Calculated properties

* SnGeS3 (P21/c): B3LYP (remark: it relaxed far from the starting structure) ΔHf -0.44 eV per atom